Relaxed structures from a DFT study of Ta on Hf's site next to Y on Zr's site in HfZrO4 (Pc); polar orthorhombic phase, Hf and Zr in alternate (001) planes

They can include metastable forms, forms that only their symmetry keeps from distorting, and reference structures, such as a clean host or a free molecule. Many lattices were held, and may come from another functional. Learned potentials proposed many of the starting structures, and made any amorphous part.

A supercell with the defect (23 Hf, 96 O, 1 Ta, 1 Y and 23 Zr atoms, charge -1, net moment 1 μB), relaxed in HSE06:
144
Lattice="-5.2731 -10.1022 5.0861 -5.25 5.0511 -10.1482 5.2808 -5.0511 -10.1641" pbc="T T T"
Zr -0.129 -1.179 -17.778
O -1.389 -4.863 -16.489
O -1.387 0.179 -16.494
O -0.698 -2.195 -15.947
Hf -2.431 -6.216 -15.232
Hf 0.207 -3.869 -15.228
Hf -2.429 -1.173 -15.23
O -3.756 -5.169 -13.996
O -1.152 -4.88 -13.967
O -3.809 -0.177 -13.964
O -1.178 0.185 -13.96
O -4.521 -8.08 -13.522
O -1.929 -7.236 -13.437
O -4.549 -2.861 -13.418
O 0.723 -2.866 -13.432
O -1.907 -2.17 -13.43
Zr -2.771 -8.956 -12.71
Y -5.367 -6.259 -12.651
Zr -0.135 -6.238 -12.689
Zr -2.761 -3.854 -12.676
Zr 2.504 -3.866 -12.686
Zr -0.134 -1.184 -12.684
Zr -2.779 1.187 -12.678
O -4.019 -10.288 -11.406
O -1.394 -9.925 -11.41
O 1.248 -5.241 -11.419
O -1.367 -4.858 -11.414
O 3.884 -4.869 -11.422
O -4.036 -0.16 -11.406
O -1.397 0.188 -11.407
O -3.953 -5.16 -11.348
O -3.379 -7.869 -10.934
O -0.72 -7.25 -10.881
O 1.909 -2.855 -10.894
O -3.349 -2.805 -10.877
O -5.967 -2.179 -10.853
O -0.709 -2.194 -10.875
O -3.346 2.2 -10.858
O -6.015 -7.276 -10.722
Hf 0.192 -8.924 -10.151
Hf -2.445 -6.213 -10.159
Hf 2.84 -6.215 -10.159
Hf 0.195 -3.878 -10.156
Hf -2.431 -11.281 -10.147
Hf -5.065 -8.932 -10.127
Hf -5.07 -3.867 -10.134
Hf -2.438 -1.165 -10.143
Hf -5.08 1.179 -10.133
O -3.807 -10.284 -8.88
O -1.177 -9.933 -8.893
O -3.821 -5.238 -8.859
O 1.441 -5.238 -8.899
O -6.445 -4.867 -8.859
O -1.195 -4.876 -8.891
O 4.075 -4.871 -8.902
O -3.822 -0.186 -8.883
O -6.454 0.179 -8.879
O -1.188 0.181 -8.884
O -1.913 -12.291 -8.358
O 0.708 -7.92 -8.355
O -1.923 -7.241 -8.359
O 3.348 -7.23 -8.364
O -4.546 -7.936 -8.324
O -7.212 -7.204 -8.269
O -4.552 -2.872 -8.329
O 0.677 -2.894 -8.346
O -7.181 -2.173 -8.343
O -1.929 -2.177 -8.344
O -4.566 2.147 -8.319
Zr -0.133 -11.306 -7.601
Zr -2.764 -8.926 -7.595
Zr 2.483 -8.909 -7.615
Zr -5.41 -6.243 -7.599
Zr -0.153 -6.237 -7.609
Zr -8.038 -3.863 -7.605
Zr -2.78 -3.867 -7.597
Zr 2.479 -3.868 -7.623
Zr -5.413 -1.181 -7.602
Zr -0.145 -1.19 -7.611
Zr -2.782 1.181 -7.605
O -1.396 -9.952 -6.351
O -4.037 -10.283 -6.328
O 1.228 -10.269 -6.346
O -9.306 -5.203 -6.317
O -4.04 -5.236 -6.316
O 1.217 -5.236 -6.335
O -6.669 -4.866 -6.316
O -1.41 -4.875 -6.329
O -4.038 -0.187 -6.324
O -1.406 0.176 -6.333
O -0.702 -12.335 -5.81
O -3.338 -7.914 -5.782
O 1.914 -7.887 -5.815
O -0.724 -7.256 -5.801
O -5.967 -7.249 -5.771
O -3.35 -2.858 -5.783
O 1.902 -2.851 -5.799
O -8.631 -2.825 -5.837
O -5.982 -2.199 -5.794
O -0.725 -2.201 -5.794
O -3.341 2.191 -5.79
Ta 0.236 -13.985 -5.054
Hf -2.436 -11.292 -5.06
Hf -5.073 -8.934 -5.06
Hf 0.181 -8.93 -5.063
Hf -7.7 -6.239 -5.065
Hf -2.447 -6.232 -5.056
Hf -5.082 -3.875 -5.066
Hf 0.188 -3.873 -5.073
Hf -2.445 -1.175 -5.066
O -1.259 -9.856 -3.852
O -3.851 -10.305 -3.808
O -9.099 -5.346 -3.789
O -3.83 -5.227 -3.802
O -6.463 -4.878 -3.801
O -1.193 -4.868 -3.809
O -3.814 -0.175 -3.805
O -1.186 0.175 -3.815
O -1.992 -12.317 -3.306
O -4.551 -7.929 -3.267
O -7.183 -7.242 -3.262
O -4.565 -2.872 -3.268
O 0.699 -2.87 -3.27
O -1.931 -2.175 -3.264
O -1.936 -7.207 -3.245
Zr -2.77 -8.939 -2.537
Zr -5.412 -6.249 -2.523
Zr -0.155 -6.234 -2.523
Zr -2.786 -3.863 -2.524
Zr -0.153 -1.175 -2.527
O -4.046 -10.285 -1.253
O -4.05 -5.228 -1.251
O -1.419 -4.863 -1.251
O -1.431 -9.883 -1.206
O -3.362 -7.895 -0.72
O -5.99 -7.256 -0.723
O -3.358 -2.849 -0.716
O -0.722 -2.2 -0.721
Hf -2.45 -11.281 0.027
Hf -5.079 -8.927 0.004
Hf -2.458 -6.229 0.007
O -3.838 -10.282 1.28
O -3.829 -5.225 1.268
O -4.558 -7.921 1.783
